First-principles data

K3Ir2O6 [R-3], Rb atom occupying a K lattice site, site fraction 1/12 / PBEsol / substitution energy: 0.1 eV
ordered Sc0.5Ga0.25Al0.25N [Pm], Zn atom occupying a Ga lattice site, site fraction 1/4 / PBEsol / substitution energy: 2.5 eV
β-copper tetraborate, Al atom occupying a B lattice site (site 2 of 2), site fraction 1/16 / SevenNet-l3i5 (machine-learned potential) / substitution energy: -0.3 eV
Hf3Si2 [P4/mbm], Cu atom occupying a Hf lattice site (6-fold site), site fraction 1/18 / r2SCAN / substitution energy: 3.1 eV
SrTa3O6 [R3m], W substituting for Ta, 1 in 15 / r2SCAN / substitution energy: 2.2 eV
ordered In0.25Ga0.75As0.75Sb0.25 [P3m1], Ge atom occupying a Ga lattice site (next to 1 As and 3 Sb), site fraction 1/12 / PBEsol (remark: doubtful) / substitution energy: 0.8 eV
stannite Cu2CdSiTe4 [I-42m], vanadium atom occupying a Cd lattice site, site fraction 1/4 / PBEsol / substitution energy: 1.5 eV
In5GaAs4Sb2 [P3m1], Si atom occupying an As lattice site (site 1 of 4), site fraction 1/12 / PET-OMat-S (machine-learned potential) / substitution energy: 1.2 eV
Cd4Hg3Te7 [C2], S atom occupying a Te lattice site (site 5 of 7), site fraction 1/14 / PET-OMat-S+D3(BJ) (machine-learned potential) / substitution energy: -0.5 eV
Mg2ScZrAu2Ag2 [P-4m2], Ta atom occupying a Zr lattice site, site fraction 1/4 / PET-OMat-S (machine-learned potential) / substitution energy: 1.6 eV
T′-La2CuO4 [I4/mmm], Cl substituting for O (4-fold site), 1 in 20 / HSE06 / substitution energy: 1.3 eV
ordered InTe0.4Se0.4S0.2 [R3m], I atom occupying a S lattice site, site fraction 1/4 / PET-OMat-S (machine-learned potential) / substitution energy: 0.2 eV
TiV2MoN4 [P3m1], Ta atom occupying a Mo lattice site, site fraction 1/4 / PET-MAD-S 1.6 (machine-learned potential) / substitution energy: -1.7 eV
γ-nickel orthosilicate, Cu atom occupying a Si lattice site, site fraction 1/4 / PBEsol / substitution energy: 5.7 eV
Y2BiO2 [I4/mmm], Se atom occupying an O lattice site, site fraction 1/10 / LDA (remark: doubtful: it includes the strain energy of another functional's geometry) / substitution energy: 6.7 eV
Ta15W [Pm-3m], vanadium atom occupying a Ta lattice site (site 1 of 4), site fraction 1/30 / PBEsol / substitution energy: 0.3 eV
ordered Hf0.5Ti0.5O2 [Pnc2], Pd atom occupying a Ti lattice site, site fraction 1/4 / PBEsol / substitution energy: 8.6 eV
Au5Ga2Ge2 [C2/m], Zn atom occupying a Ga lattice site, site fraction 1/6 / PET-OMat-S (machine-learned potential) / substitution energy: 0.0 eV
Cd4Zn4S7Se [P3m1], Ga substituting for Zn (site 3 of 4), 1 in 12 / HSE06 / substitution energy: 1.7 eV
Ag3CuIn4Te8 [P-4], Ge substituting for In (site 2 of 3), 1 in 8 / r²SCAN+SOC (remark: doubtful: it includes the strain energy of another functional's geometry) / substitution energy: 1.6 eV
ScCoSn4 [Fmmm], Zn atom occupying a Co lattice site, site fraction 1/4 / optB88-vdW (remark: doubtful: it includes the strain energy of another functional's geometry) / substitution energy: 0.9 eV
CdGeTeO6 [P312], N atom occupying an O lattice site, site fraction 1/18 / SCAN+rVV10 (remark: doubtful: it includes the strain energy of another functional's geometry) / substitution energy: 4.4 eV
sapphire (alumina), Cu atom occupying an Al lattice site, site fraction 1/16 / vdW-DF2 (remark: doubtful: it includes the strain energy of another functional's geometry) / substitution energy: 7.5 eV
TiIrGe [P-62c], Ga substituting for Ge, 1 in 12 / PBEsol / substitution energy: 0.0 eV